Computed values

| Crystal | System | Method | TS distance between the H and Cl atoms that become bonded [Å] | TS distance between the Hf and O atoms that become bonded [Å] | d(O–H) at the TS (bond cleaved) [Å] | d(Hf–Cl) at the TS (bond cleaved) [Å] | Lower bound on the imaginary frequency of the transition state [cm^-1] |
|---|---|---|---|---|---|---|---|
| α-quartz SiO2(10-10) with 7.6 vicinal silanols per nm² | reaction O-H* + HfCl4 → O-HfCl3* + HCl (first ligand exchange), in-plane supercell area 1.31 nm² | r²SCAN+rVV10 | 1.30 | 1.94 | 2.60 | 3.03 | 180 |